Simulation summary

crystal	space group	case	functional	remark	result	measured
Ta-Tc-Ir-Al compound TaTcIrAl	No. 216	-	r²SCAN	-	cell parameter a 6.197 Å; calculated density 13.90 g/cc; average nearest-neighbor distance 2.683 Å; min. internuclear distance 2.683 Å	-
Ta2VO6	P42/mnm	Re substituting for Ta, 1 in 8	mTASK	not the ground state	total spin moment per cell 12 μ_B; max. atomic spin moment ms 2.608 μ_B	-
Hf8NbC6 (hafnium niobium carbide)	No. 12	-	HSE03	doubtful: it includes the strain energy of another functional's geometry	enthalpy of mixing ΔH_mix from the R-3m end members Hf3C2 and Nb3C2 7.929 meV atom⁻¹	-
In5N3P2(11-20) surface	No. 160	7.5-Å-thick slab	HSE	-	calculated band-gap energy 1.13 eV	-
Cl2HLa	No. 160	nanosheet, 3 monolayers	HSE06+D3	doubtful	E_vac − E_VBM 8.35 eV	-
Ta2Ru	I4/mmm	(001) surface, 19.3 Å film	vdW-DF2	doubtful: it includes the strain energy of another functional's geometry	surface energy σ 3.03 J/m²	-
ErTiSi	P4/nmm	-	GGA-PBEsol	-	mean atomic volume 19.9 Å³ per atom	-
TiSiO4	P63mc	-	MACE-MPA-0 (machine-learned potential)	without LO-TO splitting	highest-frequency Γ mode without LO–TO splitting 1063 cm^-1	-
Ba-Ir-Ga compound BaIrGa2	No. 194	-	AM05	-	density of electronic states g(E) within roughly 0.4 eV on either side of the Fermi level 0.698 states/eV per atom	-
TiVO3	R32	neutral O vacancy (site 2 of 2), 40-atom cell, from the pure elements	r2SCAN+D3(BJ)	-	defect formation enthalpy ΔHf 6.14 eV	-
Pb8S7Se	No. 65	I_S (site 2 of 3), 1 of 14 replaced	LAK	doubtful: it includes the strain energy of another functional's geometry	substitution energy E_sub 1.11 eV	-
Zn3Al2O6 (zinc aluminum oxide)	No. 160	neutral V_Zn (site 2 of 3), 44-atom cell, μi = μi(pure element)	r2SCAN+rVV10	doubtful: it includes the strain energy of another functional's geometry	defect formation enthalpy ΔHf 6.00 eV	-
Cs2LiSb (cesium lithium antimonide)	No. 63	P_Sb, 1 of 8 replaced	DFT-LDA	-	calculated largest energy gap near the Fermi level 0.721 eV; calculated E_LUMO − E_HOMO 0.721 eV	-
Bi2Se2Te	-	nanosheet	sX-LDA	doubtful	E_vac − E_VBM 5.97 eV	-
Zr3MnAl3Si2 (zirconium manganese aluminum silicide)	No. 189	neutral V_Zr, 27 atoms per supercell	GGA-PBEsol	-	density of electronic states g(E) within roughly 0.4 eV on either side of the Fermi level 0.560 states/eV per atom; spin polarization near EF -8.81 %; total spin moment per cell 1.113 μ_B; max. atomic spin moment ms 1.557 μ_B	-
Sr-Mg-Rh compound SrMg2Rh2	No. 127	(100) slab, 3.9-Å-thick slab	r²SCAN	-	density of electronic states g(E) within roughly 0.2 eV on either side of the Fermi level 0.336 states/eV per atom	-
In3S4 (indium sulfide)	No. 2	neutral V_S (4-fold site), 35 atoms per supercell	optB88-vdW	-	density of electronic states g(E) within roughly 0.4 eV on either side of the Fermi level 0.164 states/eV per atom	-
Cs3RbMg4P4 (cesium rubidium magnesium phosphide)	No. 107	-	HSE	-	calculated band-gap energy 2.24 eV	-
Ca4IrO6 (calcium iridium oxide)	No. 167	Mo_Ir, 1 of 4 replaced	GGA-PBEsol	-	substitution energy E_sub -4.08 eV	-
Hf2TiCrN4 (hafnium titanium chromium nitride)	No. 119	(100) slab, 6.6-Å-thick slab	GGA-PBEsol	-	density of electronic states g(E) within roughly 0.2 eV on either side of the Fermi level 0.391 states/eV per atom; max. atomic spin moment ms 2.561 μ_B	-
Sc2Se3 (scandium sesquiselenide)	No. 148	Hf_Sc (site 3 of 3), 1 of 16 replaced	HISS	-	calculated largest energy gap near the Fermi level 1.306 eV; calculated E_LUMO − E_HOMO 0.834 eV; max. atomic spin moment ms 0.326 μ_B	undoped Sc2Se3 (Fddd): band gap 2.13 eV
BiSbSe2Te	No. 160	nanosheet, 1L	r2SCAN+D4	-	E_vac − E_VBM 5.79 eV	-
Ni-Ga-Al compound Ni14GaAl	No. 123	neutral Al_Ni (site 2 of 5), 32 atoms per supercell	GGA-PBEsol	doubtful	total spin moment per cell 9.58 μ_B	-
S9Sc4Te3	No. 8	-	OFR2	-	density of electronic states g(E) within roughly 0.4 eV on either side of the Fermi level 0.194 states/eV per atom	-